Calculated properties

r²SCAN run on hexagonal PbAgEr in P-62m, (10-10) facet, terminated by Ag over PbAgEr finished: work function Φ = 4.29 eV
r²SCAN run on cubic GaRhRuTi in F-43m, (111) facet, terminated by a half layer of Rh over Ga finished: work function Φ = 4.75 eV
r²SCAN run on orthorhombic InAg₂SrGe in Imm2, (011) facet, terminated by Sr over In finished: work function Φ = 2.33 eV
r²SCAN+rVV10 run on orthorhombic Bi₆In₂Sr₅ in Pbam, (010) facet, terminated by Sr over Bi finished: work function Φ = 2.23 eV